HSE gives hexagonal HgGeS2 (space group No. 187) a computed E_gap of 0.00 eV.

GGA-PBE gives monoclinic Cr3Se4 (space group C2/m) (-2% uniaxial strain along [010]) a N(E) within ~0.2 eV of E_F of 0.328 states/eV per atom, a spin polarization around the Fermi energy of 67.88 %, a max. atomic spin moment m_s of 3.357 Bohr magnetons, a strain energy of 2.379 meV atom⁻¹ and a σ_uniaxial (tensile > 0) of -1.863 GPa. In experiments on unstrained Cr3Se4 (C2/m), the ordered moment is 4 μB (for Cr, 4.2 K, Cr I site).

LDA gives rhombohedral ordered In0.8Al0.2P (space group No. 160) (-3% biaxial strain in the (0001) plane) a volume per atom of 22.9 Å³/atom.

GGA-PBE predicts that monoclinic NbVO5 (space group No. 8) (-2.4% biaxial strain in the (001) plane) has an electron band mass of 1.67 m_0.

GGA-PBE gives trigonal ScInAl2O6 (space group No. 164) a lowest zone-centre optic mode frequency (negative when imaginary) of 107.9 1/cm, a direction-averaged optical dielectric constant of 4.018, a directionally averaged long-wavelength refractive index of 2.004 and a n_e − n_o of -0.067.

GW (G0W0 from PBE) gives tetragonal KLiHI (space group No. 99) a computed E_gap of 5.71 eV.

SevenNet-0 (machine-learned potential) gives rhombohedral ScFe2BiO6 (space group No. 146) a lowest zone-centre optic mode frequency (negative when imaginary) of 112.7 1/cm.

GGA-PBEsol gives orthorhombic ZrNb3O8 (space group No. 21) a mass density of 5.620 g cm⁻³, a mean NN distance of 2.011 Å, a lattice constant a of 5.715 Å, a b-axis length of 9.003 Å, a lattice parameter c of 5.719 Å and a mean Nb-site bond distance (CN = 6) of 2.050 Å.